First-principles data

Formula  Space group  Theory  Result
CuPt₈Y₃  R3m  DFT (r2SCAN)  states at the Fermi level per eV per atom of its element (Y 4d) 0.42; states at the Fermi level per eV per atom of its element (Pt 5d) 0.43; states at the Fermi level per eV per atom of its element (Cu 3d) 0.081
RhNiSr₂Ge₂  Ibam  r2SCAN+rVV10  states at the Fermi level per eV per atom of its element (Sr 4d) 0.43; states at the Fermi level per eV per atom of its element (Ni 3d) 0.56; states at the Fermi level per eV per atom of its element (Rh 4d) 0.31; states at the Fermi level per eV per atom of its element (Ge 4s) 0.040; states at the Fermi level per eV per atom of its element (Ge 4p) 0.33